With mBEEF, we obtain for rhombohedral InLaTe₂ (R3m, #160) (uniaxial [112̄0] strain of +1%) a volume of 38.8 Å³ per atom.

Calculations on cubic TaHf₃O (Pm3̄m, #221) with HISS+SOC yield a volume of 17.4 Å³ per atom.

With optB86b-vdW, we obtain for orthorhombic Cu₂NiNb (Pmmn, #59) a volume of 13.0 Å³ per atom.

Calculations on MgY2ScN (P4/mmm) with vdW-DF2 yield a volume of 22.3 Å³ per atom.

Calculations on KRb2F3 (I4/mmm) with DFT-PBEsol yield a volume of 28.6 Å³ per atom.

With rVV10, we obtain for monoclinic Pt₃TeS₂Se₃ (Cm, #8) (uniaxial [010] strain of -1%) a volume of 21.8 Å³ per atom.

With SCAN+rVV10, we obtain for monoclinic Sb₄Se₄TeS (P2/m, #10) a volume of 27.6 Å³ per atom.

Calculations on tetragonal PbCs₂Cl₂At₂ (I4/mmm, #139) with rSCAN yield a volume of 45.4 Å³ per atom.